delafossite AgScO2 (space group R-3m) by r2SCAN => theoretical density 5.55 g/cm3
CsI2Br (space group Pnma) by r²SCAN+rVV10 => theoretical density 4.55 g/cm3, energy relative to competing phases -16 meV atom⁻¹, E_coh 2.35 eV per atom